double perovskite Ba2InTaO6 by r2SCAN with HSE06 band edges => p-type pinning energy E_pin(p) − E_VBM 1.25 eV, n-type pinning energy below the conduction band minimum 1.81 eV
scheelite-type YVO4 (001) [I41/a], outermost layer 2 O, subsurface YV, from the bulk band edges by r2SCAN => CBM depth below vacuum 4.39 eV
cubic LaB6 [Pm-3m], point defect V_La^×, La-rich by r2SCAN => formation energy before geometry optimization 4.20 eV
orthorhombic Y3Co2Ge3 (010) [Cmcm], outermost layer 2 Y, subsurface 2 Ge by r2SCAN => vacuum work function 2.85 eV